First-principles data

| crystal | symmetry | system | method | remark | result |
|---|---|---|---|---|---|
| Pd8Tl | I4/mmm | - | MACE-MPA-0 (machine-learned potential) | - | lowest optical phonon at the zone centre (negative if imaginary) 85.89 cm⁻¹ |
| LaYZn2Ga2 | P-3m1 | - | HSE03 | - | density of states within about 0.2 eV of the Fermi level 0.385 states/eV per atom |
| Ag2Sc2Te3Se | Pc | - | PBEsol | - | formation energy -0.67 eV per atom |
| YIn2AlAs4 | I4/mmm | - | PET-MAD-S 1.6 (machine-learned potential) | - | volume 22.6 Å³ per atom |
| LiAuCl2 | R-3m | - | rVV10 | doubtful | hole mass (harmonic mean over directions) 1.066 m_e |
| Co4Si | I4/m | spins up-up-down | PBEsol | - | mean distance to the nearest neighbour 2.406 Å |
| Cd2Sn2ZnSe5 | R3m | at 4.5 GPa | LAK | - | density of states within about 0.2 eV of the Fermi level 0.069 states/eV per atom |
| Pb5STe2Se2 | Imm2 | +0.5% uniaxial strain along [010] | HSE06 | - | volume 31.0 Å³ per atom |
| Lu8O8H7F | R3m | at 5 GPa | r2SCAN+SOC | - | volume 11.4 Å³ per atom |
| Sn2GeSi5 | Amm2 | - | rSCAN | - | calculated band gap 0.45 eV |
| Cs2PbZn2S4 | C2/m | -0.8% biaxial strain in the (001) plane | r²SCAN | - | longest distance from Pb to its first shell of neighbours 3.060 Å; strain normal to the (001) plane 0.510 % |
| LiIn3P2Te2 | P-4m2 | - | SevenNet-l3i5 (machine-learned potential) | - | bulk modulus 32 GPa |
| CH8N4O4Te | P-1 | +2% biaxial strain in the (100) plane, other dimensions held | HSE06+D3(BJ) | - | calculated smallest direct gap 4.671 eV; hole mass (harmonic mean over directions) 2.728 m_e |
| BaCuAg2In | I4mm | +1.5% uniaxial strain along [001] | PET-OMat-S (machine-learned potential) | - | volume 25.1 Å³ per atom |
| MgCd5Se2Te4 | P3m1 | - | GAM | - | elastic Debye temperature 163.9 K |
| Cr5Te6Se2 | C2/m | - | r²SCAN | - | density of states within about 0.4 eV of the Fermi level 0.301 states/eV per atom; spin polarisation near the Fermi level 61.71 %; largest spin moment on one atom 3.225 μB |
| Ge10SiC | Cm | - | LDA | - | calculated band gap 0.00 eV |
| AgFe2SbTe4 | Aem2 | -2.4% biaxial strain in the (001) plane | SevenNet-0 (machine-learned potential) | - | energy relative to the unstrained cell 2.324 meV/atom; mean in-plane stress, positive in tension -0.409 GPa |
| NOClF4 | I4cm | at 1 GPa | HSE06+D3 | - | lattice constant a 6.028 Å; lattice constant c 10.54 Å; density 2.452 g/cm³; mean distance to the nearest neighbour 1.576 Å; shortest distance from O to its first shell of neighbours 1.086 Å; longest distance from O to its first shell of neighbours 1.086 Å |
| VS3 | Cmcm | - | rVV10 | not the ground state; doubtful: a missing or small moment may come from starting with too little spin, or none | formation energy -0.72 eV per atom |
| V2NbGa2 | P4/mbm | -1.6% uniaxial strain along [110] | r²SCAN | - | density of states within about 0.2 eV of the Fermi level 0.469 states/eV per atom; energy relative to the unstrained cell 3.017 meV/atom; uniaxial stress, positive in tension -4.082 GPa |
| Zr8Cu2FeNi | P422 | +5.4% shear strain between [001] and [110] | PBEsol | - | density of states within about 0.4 eV of the Fermi level 1.203 states/eV per atom; energy relative to the unstrained cell 4.361 meV/atom; shear stress 1.470 GPa |
| SrInAlS4 | P4/nbm | on the lattice of SrGaAlS4 | evGW@r2SCAN | - | calculated band gap 4.72 eV |
| Nb4ZrC4 | I4/m | - | r²SCAN | - | density 7.346 g/cm³; mean distance to the nearest neighbour 2.130 Å; lattice constant a 7.191 Å; lattice constant c 4.466 Å; mean distance from the Nb site to its 5 nearest neighbours 2.225 Å |
| Cd7S5Se2 | C2/m | - | PBEsol | - | lattice constant a 16.85 Å; lattice constant b 3.860 Å; lattice constant c 9.480 Å; density 6.421 g/cm³; mean distance to the nearest neighbour 2.681 Å; β of the conventional cell 112.0 ° |
| CoPtNiSi3 | Pmm2 | -3.6% uniaxial strain along [100] | r²SCAN | - | longest distance from Si to its first shell of neighbours 3.215 Å; mean transverse strain 1.837 % |
| ScPtAuCu | Pmmm | +2.25% biaxial strain in the (001) plane | PBEsol | - | density of states within about 0.2 eV of the Fermi level 0.545 states/eV per atom; mean Fermi velocity 4.443 10⁵ m/s; energy relative to the unstrained cell 6.692 meV/atom; mean in-plane stress, positive in tension 3.631 GPa |
| AgCu3Zn4 | P4/mmm | -1.5% uniaxial strain along [001] | LDA | - | density of states within about 0.2 eV of the Fermi level 0.241 states/eV per atom; energy relative to the unstrained cell 0.564 meV/atom; uniaxial stress, positive in tension -0.388 GPa |
| Ga4Al2As3P3 | P3m1 | - | PBEsol | doubtful | static dielectric constant 13.2 |
| Ti4PtNiAl6 | Imm2 | +1% biaxial strain in the (001) plane | r²SCAN | - | volume 15.2 Å³ per atom |
| BiOI | - | sheet | r²SCAN | - | ionization energy 6.60 eV |
| Mg4ZnSSe4 | P1 | -3% uniaxial strain along [001], other dimensions held | PBEsol | - | hole mass (harmonic mean over directions) 0.492 m_e; energy relative to the unstrained cell 5.936 meV/atom; uniaxial stress, positive in tension -2.527 GPa |